Simulation summary

DFT (r2SCAN) gives Zr substituting for Al at the Σ3 (112)[1-10] symmetric tilt grain boundary in CsCl-type NiAl (substituting on the most compressed Al site, one solute atom per 0.80 nm²) (remark: not checked against measurements) a bulk-to-segregation-site energy difference for the solute, substitutional in bulk NiAl as reference (negative = exothermic segregation) of -0.06 eV.
hybrid DFT (HSE06) predicts that the phosphorus–vacancy complex (P<sub>Si</sub>–V<sub>Si</sub>) in zinc-blende Si<sub>0.5</sub>Ge<sub>0.5</sub> (an ordered alloy, charge 0, spin 1/2, about C1 symmetry, nucleus: Si with 4 Ge at 2.39 to 2.42 Å, 5.91 Å from the atom with the most spin) (remark: the ground state is unsure; the isotropic part lacks core polarization) has a weakest principal silicon-29 hyperfine coupling of -11.6 MHz, a middle principal silicon-29 HFC value by magnitude of -12.0 MHz and a ²⁹Si A-tensor eigenvalue of greatest magnitude of -24.1 MHz.
RPBE predicts that Cl at the (210)[001] Σ5 STGB of bcc Mo (with 1.13 solute atoms per square nanometre) (remark: the same calculation in r2SCAN missed its lab check) has a solute segregation energy from its most stable site in bulk Mo to the most favourable segregation site (negative for exothermic segregation) of -2.34 eV.
LAK on r2SCAN geometries gives an O atom (neighbours Ga at 1.80 Å (which has 3 O), Ga at 1.83 Å (4 O), Zn at 2.00 Å (4 O); 2.49 Å from the defect) at an O vacancy (charge +1; the missing O was bonded to 3 Ga; nearest metals Ga at 1.8 Å, Ga at 2.0 Å, Ga at 2.4 Å, Ga at 2.8 Å and Zn at 3.4 Å) in amorphous InGaZnO4 (cooled at 3 K/ps) (remark: not checked against measurements; a learned potential made the glass; this form is never the stable one in HSE06) a one-third of the trace of the ¹⁷O hyperfine tensor of -39.3 MHz, a ¹⁷O hyperfine tensor eigenvalue closest to zero of -26.0 MHz, a principal ¹⁷O hyperfine coupling constant of intermediate magnitude of -26.6 MHz and a ¹⁷O hyperfine principal value (largest in magnitude) of -65.3 MHz.